First-principles data

Crystal	Symmetry	Case	Functional	Result
Fe2OsO6	P-31m, #162	substrate: sapphire(0001)	r2SCAN+U	lattice-mismatch strain for the best simple fit to an α-Al2O3(0001) substrate 3.9 %; in-plane strain ε at the optimal symmetry-retaining epitaxial match with sapphire(0001) 3.9 %; lattice-mismatch strain for the best simple, symmetry-conserving fit to an α-Al2O3(0001) substrate 3.9 %; area of the smallest cell commensurate with sapphire(0001) at no more than 2% misfit 235 Å²
Zr8Ti	Pmma, #51	-	DFT (r2SCAN)	formation energy from the elements 0.0 eV/atom
Sr2CoZr2O7	Cmcm, #63	-	r2SCAN+U	density 4.78 g/cc; E_hull (compound itself excluded from the hull) 128 meV atom⁻¹
Sr2CrOsO6	Fm-3m, #225	-	DFT (PBE)	calculated Eg (direct) 0.84 eV